Computed values

Within r2SCAN+rVV10, a suspended 12-cation-layer-thick TiO$_2$ membrane cut parallel to the (110) plane of anatase (I41/amd) (double-sided H$_2$O adsorption, 3 per side per 25 Å² cell) (remark: not checked against measurements; some molecules are loosely bound and turn easily; sensitive to the arrangement of H) is found to have a mean Bader charge of H2O bound to no cations (at the face with the lower vacuum level) of 0.01 e, a mean bond distance of H$_2$O attached to 1 cation on the side with the lower vacuum level of 2.12 Å and an average H$_2$O Bader charge on the termination with the lower vacuum level (species bound to 1 cation) of 0.02 e.